Simulation summary

Bi7O5F11 in C2, no. 5, at 300 K by DFT (r2SCAN) => lattice contribution to the thermal conductivity along a within one grain of size 100 nm 1.0 W/m·K, b-axis lattice thermal conductivity of a single 100 nm grain 0.86 W/m·K, lattice thermal conductivity along the c axis within a single 100 nm grain 1.4 W/m·K
thallium(I) dichromate in P-1, no. 2 by DFT (r2SCAN) => Frohlich constant for electrons 9.01, αh 7.36, mean longitudinal optical phonon energy 20 meV
Sc3ZrN4 in Cmmm, no. 65 by DFT (r2SCAN) => electrical resistivity along the a axis at room temperature 11 uOhm cm, b-axis resistivity at room temperature 11 uOhm cm, ρc(300 K) 11 uOhm cm
MgZrSe3 in P21/m, no. 11 by r2SCAN+rVV10 => rms displacement of Mg along the a axis at 298 K 0.114 Å, RMS atomic displacement (Mg, b axis, 298 K) 0.120 Å, Mg c-axis RMS displacement at 298 K 0.120 Å, rms displacement of Zr along the a axis at 298 K 0.110 Å, RMS atomic displacement (Zr, b axis, 298 K) 0.092 Å, Zr c-axis RMS displacement at 298 K 0.100 Å